Calculated properties

- CsK2BO3 (No. 59): r²SCAN shifted to the HSE06 gap lowest photon energy with direct absorption coefficient α_dir ≥ 1 μm⁻¹ 5.39 eV, theoretical absorption onset relative to the band gap 0.94 eV, lowest photon energy with direct absorption coefficient α_dir ≥ 10 μm⁻¹ 6.13 eV, 589 nm absorption coefficient due to k-conserving transitions 0.00 per μm, theoretical maximum power conversion efficiency of a 0.5 μm thick solar cell from direct absorption 0.0 %
- C13H13BrO4S (No. 2): r²SCAN+rVV10 shifted to the HSE06 gap lowest photon energy with direct absorption coefficient α_dir ≥ 1 μm⁻¹ 4.49 eV, theoretical absorption onset relative to the band gap 0.10 eV, lowest photon energy with direct absorption coefficient α_dir ≥ 10 μm⁻¹ 4.62 eV, 589 nm absorption coefficient due to k-conserving transitions 0.00 per μm, theoretical maximum power conversion efficiency of a 0.5 μm thick solar cell from direct absorption 0.0 %